First-principles data

compound & symmetry & system & functional & remark & result & measured \\
\hline
Cd2STe & Pmn21 & at 1.5 GPa & hybrid DFT (HSE06) & - & calculated energy gap 1.27 eV & - \\
tetragonal RuCu$_{2}$Al$_{4}$ & I4/mmm, #139 & - & DFT (r2SCAN) & - & bulk resistivity at room temperature 28.8 micro-ohm cm & - \\
tetragonal Mn$_{3}$FeNi$_{2}$ & P4/mmm, #123 & - & vdW-DF-cx & doubtful: it includes the strain energy of another functional's geometry & formation energy from the elements 0.19 eV per atom & - \\
HfSeH2 & Pmn21 & - & TPSS & doubtful: it includes the strain energy of another functional's geometry & formation energy from the elements -0.82 eV per atom & - \\
tetragonal GeS$_{2}$ & P4$_{1}$2$_{1}$2, #92 & - & mBEEF & - & formation energy from the elements -0.34 eV per atom & GeS2 (phase not stated): formation enthalpy -125.4 kJ/mol, or -0.4332 eV/atom (298 K) \\
rhombohedral Pb$_{3}$Ta$_{2}$O$_{8}$ & R-3m, #166 & with the lattice vectors of Ba$_{3}$Ta$_{2}$O$_{8}$ & DFT (PBEsol) & without LO-TO splitting & highest optical phonon frequency at Γ 863 1/cm & - \\
tetragonal Bi$_{2}$SnTe & I-42d, #122 & - & DFT (r2SCAN) & without LO-TO splitting & highest optical phonon frequency at Γ 120 1/cm & - \\
Cu3VSe3Te & R3m & - & DFT (r2SCAN) & - & formation energy from the elements -0.51 eV per atom & - \\